Task: estimate the PBEsol on r2SCAN geometries result for vacancy-mediated iridium diffusion in MoSi2 (No. 139) (Ir substituting for Si together with an Si vacancy as the initial state, whose lowest-energy solute-vacancy complex places Ir on an Mo site) (remark: not checked against measurements; an upper bound; activation energies built on it missed their lab check).
Answer: migration barrier (within the (001) plane) 1.28 eV and upper bound on the migration barrier (in all three dimensions) 3.50 eV

Task: estimate the r²SCAN result for vacancy-mediated antimony diffusion in Mo3Si (No. 223) (substituting for Mo, as a complex with a vacant Mo site) (remark: not checked against measurements; an upper bound; activation energies built on it missed their lab check).
Answer: migration barrier (in all three dimensions) 2.98 eV and top of the highest hop in which the guest moves (above the lowest guest-vacancy pair) 2.88 eV

Task: estimate the RPBE on r2SCAN geometries result for vacancy-mediated cadmium diffusion in Ta2C (No. 164) (substituting for Ta, as a complex with a vacant Ta site) (remark: not checked against measurements; activation energies built on it missed their lab check).
Answer: migration barrier (within the (001) plane) 3.90 eV, upper bound on the migration barrier (in all three dimensions) 6.15 eV and top of the highest hop in which the guest moves (above the lowest guest-vacancy pair) 2.14 eV

Task: estimate the RPBE on r2SCAN geometries result for Rh migration by the vacancy mechanism in TiC (Fm-3m) (on Ti's site, paired with a vacancy of Ti) (remark: not checked against measurements; an upper bound; a lower path may be missing; activation energies built on it missed their lab check).
Answer: migration barrier (in all three dimensions) 5.22 eV and top of the highest hop in which the guest moves (above the lowest guest-vacancy pair) 4.14 eV